At the DFT-r2SCAN level, Li2PdPt2O7 (space group C2/m) shows a calculated density of 7.79 g/cm^3 and an E_coh of 4.18 eV atom⁻¹.

At the r2SCAN+D4 level, rhodium oxyhydroxide (space group Fdd2) shows a calculated density of 6.92 g/cm^3.

At the DFT-r2SCAN level, Cs3NiCoO5 (space group P21/m) shows a calculated density of 4.32 g/cm^3, an E_coh of 3.92 eV atom⁻¹ and a D(EF) of 0.152 per eV per atom.

According to DFT-PBE, Be4P2O5F8 (space group C2) has a calculated density of 1.27 g/cm^3, an energy above the lowest-energy combination of other phases of 4 meV atom⁻¹ and an E_coh of 5.26 eV atom⁻¹.

According to DFT-PBE, cubic perovskite lead metagermanate has a calculated density of 9.22 g/cm^3, an energy above the lowest-energy combination of other phases of 217 meV atom⁻¹, an E_coh of 4.48 eV atom⁻¹ and a D(EF) of 0.04 per eV per atom. In the lab, PbGeO3 (phase not stated) shows a density of 6.54 g/cm³ (single crystal).

According to DFT-PBE, Na4VO4Cl (space group I-4) has a calculated density of 2.34 g/cm^3, an energy above the lowest-energy combination of other phases of 49 meV atom⁻¹ and an E_coh of 4.42 eV atom⁻¹.

According to r2SCAN+rVV10, Li4BN2(N3) (space group P4/mmm) has a calculated density of 1.48 g/cm^3, an energy above the lowest-energy combination of other phases of 60 meV atom⁻¹ and an E_coh of 4.31 eV atom⁻¹.

According to DFT-r2SCAN, Ta3C2 (space group Cmcm) has a calculated density of 15.12 g/cm^3, an E_coh of 8.33 eV atom⁻¹ and a D(EF) of 0.377 per eV per atom.

At the r2SCAN+U level, Ag2WTcO6 (space group P21/c) shows a calculated density of 8.48 g/cm^3 and an energy above the lowest-energy combination of other phases of 111 meV atom⁻¹.

According to r2SCAN+U, V5F12 (space group P312) has a calculated density of 3.92 g/cm^3 and a D(EF) of 0.52 per eV per atom.

At the DFT-PBE level, CsAgSe (space group Cmcm) shows a calculated density of 3.71 g/cm^3 and an E_coh of 2.68 eV atom⁻¹.

According to DFT-r2SCAN, GdVWO6 (space group Pc) has a calculated density of 7.38 g/cm^3 and an E_coh of 6.56 eV atom⁻¹.

According to r2SCAN+rVV10, LiThNF2 (space group I41/amd) has a calculated density of 7.34 g/cm^3, an energy above the lowest-energy combination of other phases of 79 meV atom⁻¹ and an E_coh of 6.02 eV atom⁻¹.

According to r2SCAN+rVV10, SrZnCl4 (space group I4_1/a) has a calculated density of 3.28 g/cm^3, an energy above the lowest-energy combination of other phases of -9 meV atom⁻¹ and an E_coh of 3.67 eV atom⁻¹.

According to DFT-r2SCAN, Mg2HgF6 (space group Pbcn) has a calculated density of 5.51 g/cm^3, an energy above the lowest-energy combination of other phases of 25 meV atom⁻¹ and an E_coh of 4.09 eV atom⁻¹.

At the DFT-r2SCAN level, SrGaSn2 (space group P4/nmm) shows a calculated density of 5.64 g/cm^3, an energy above the lowest-energy combination of other phases of 127 meV atom⁻¹, an E_coh of 3.14 eV atom⁻¹ and a D(EF) of 0.41 per eV per atom.

According to r2SCAN+rVV10, CsGeBr2Cl (space group Cm) has a calculated density of 3.95 g/cm^3, an energy above the lowest-energy combination of other phases of -5 meV atom⁻¹ and an E_coh of 3.17 eV atom⁻¹.

At the DFT-PBE level, V5N2H4 (space group I4/mmm) shows a calculated density of 5.50 g/cm^3, an energy above the lowest-energy combination of other phases of 62 meV atom⁻¹, an E_coh of 4.76 eV atom⁻¹ and a D(EF) of 0.65 per eV per atom.

According to DFT-r2SCAN, BaMnRuP2 (space group P4/mmm) has a calculated density of 5.72 g/cm^3, an energy above the lowest-energy combination of other phases of 2 meV atom⁻¹, an E_coh of 4.73 eV atom⁻¹ and a D(EF) of 0.20 per eV per atom.

At the DFT-r2SCAN level, Gd2ONF (space group P3m1) shows a calculated density of 8.31 g/cm^3, an energy above the lowest-energy combination of other phases of 101 meV atom⁻¹ and an E_coh of 6.39 eV atom⁻¹.

According to DFT-r2SCAN, CaVSiO5 (space group Cc) has a calculated density of 3.66 g/cm^3, an energy above the lowest-energy combination of other phases of -12 meV atom⁻¹ and an E_coh of 6.26 eV atom⁻¹.

According to DFT-r2SCAN, CaCo2Ni3 (space group P6/mmm) has a calculated density of 6.70 g/cm^3, an energy above the lowest-energy combination of other phases of 122 meV atom⁻¹, an E_coh of 4.20 eV atom⁻¹ and a D(EF) of 1.39 per eV per atom.

At the DFT-r2SCAN level, strontium metasilicate (space group Cm) shows a calculated density of 3.67 g/cm^3, an energy above the lowest-energy combination of other phases of 43 meV atom⁻¹ and an E_coh of 6.22 eV atom⁻¹. Experiment gives SrSiO3 (hexagonal SrSiO3) a density of 3.65 g/cm³ (single crystal).

According to r2SCAN+rVV10, RbAsO2 (space group Ibam) has a calculated density of 3.77 g/cm^3, an energy above the lowest-energy combination of other phases of 30 meV atom⁻¹ and an E_coh of 4.05 eV atom⁻¹.

According to r2SCAN+rVV10, AcAgSe2 (space group I4/mcm) has a calculated density of 8.24 g/cm^3 and an E_coh of 4.55 eV atom⁻¹.

According to DFT-r2SCAN, sodium antimonate (space group Im-3) has a calculated density of 5.59 g/cm^3, an energy above the lowest-energy combination of other phases of 64 meV atom⁻¹ and an E_coh of 4.15 eV atom⁻¹. As measured, NaSbO3 (brizziite, R-3) has a density of 4.95 g/cm³ (calculated from X-ray cell).

At the DFT-r2SCAN level, LiOH·H2O (space group C2/m) shows a calculated density of 1.55 g/cm^3, an energy above the lowest-energy combination of other phases of -18 meV atom⁻¹ and an E_coh of 3.74 eV atom⁻¹. Experiment gives it a density of 1510 kg/m³ (monoclinic, 298 K).

According to DFT-PBE, Sc2Hf5O13 (space group P1) has a calculated density of 7.21 g/cm^3, an energy above the lowest-energy combination of other phases of 53 meV atom⁻¹ and an E_coh of 7.48 eV atom⁻¹.

According to DFT-PBE, VOCl (space group Pmmn) has a calculated density of 3.02 g/cm^3, an energy above the lowest-energy combination of other phases of 29 meV atom⁻¹, an E_coh of 5.12 eV atom⁻¹ and a D(EF) of 0.80 per eV per atom. As measured, it has a density of 3.44 g/cm³ (FeOCl type, 293 K, pycnometry).

At the DFT-PBE level, Y3CrAl3Ge2 (space group P-62m) shows a calculated density of 5.02 g/cm^3, an energy above the lowest-energy combination of other phases of 11 meV atom⁻¹, an E_coh of 4.43 eV atom⁻¹ and a D(EF) of 0.31 per eV per atom.

At the DFT-r2SCAN level, Cs2CeF6 (space group Fm-3m) shows a calculated density of 4.15 g/cm^3, an energy above the lowest-energy combination of other phases of 60 meV atom⁻¹ and an E_coh of 4.73 eV atom⁻¹.

According to DFT-PBE, K2Na2Au3 (space group P6/mmm) has a calculated density of 6.45 g/cm^3, an energy above the lowest-energy combination of other phases of 84 meV atom⁻¹, an E_coh of 2.07 eV atom⁻¹ and a D(EF) of 0.31 per eV per atom.